r²SCAN gives Ca₂IrTaO₆ (No. 14) a theoretical VBM–CBM gap of 1.7 eV.
r2SCAN+rVV10 gives the (10-1) surface of Ba9Bi2Te6 (P21/c) an ionisation energy of 3.4 eV.